DFT results

When a Ti vacancy (4.3 Å into the electrode from the electrode's outer plane; nearest its centre are N at 2.2 Å, N at 2.2 Å and N at 2.2 Å) in a stack of monoclinic ZrO2(010) between TiN(001) electrodes with 5.5 more O per nm² is calculated with PBEsol on r2SCAN geometries (remark: atoms' shifts narrowly missed their lab check; one small model of the interface), the Ti 2p ΔBE due to the defect (initial state, single atom, r = 3.0 Å from the defect centre) is 0.05 eV.